According to GGA-PBEsol, the neutral Vac_{As} defect (site 5 of 5) in GaIn5As5Sb [Cm, No. 8] (relative to the pure elements, supercell of 36 atoms) (remark: doubtful) has a formation energy E_f of 2.25 eV.
At the r²SCAN level, Co2MoTi3 (101) [P4/mmm, No. 123] (8.6 Å thick film) shows a surface energy γ of 2.69 J/m².
According to r²SCAN, the In_{Ga} defect (site 1 of 2) in AlGa2As3 [C2221, No. 20] (1 out of 8) has a unit-cell edge length a of 5.711 angstrom, a lattice constant b of 17.09 angstrom, a unit-cell edge length c of 5.713 angstrom, an avg. dopant–NN distance (4 neighbors) of 2.595 angstrom and a ΔV/V (per-atom volumes) of 1.923 %.
At the r²SCAN level, the neutral C_{i} defect in Sn2Ga3PtY3 [P31m, No. 157] (relative to the pure elements, supercell of 27 atoms) shows a formation energy E_f of 1.45 eV.